PBEsol predicts that Nb3Cr3Ga2 (R32) has an energy of mixing from Cr3Ga and Nb3Ga in the Pm-3n structure of 75.97 meV/atom.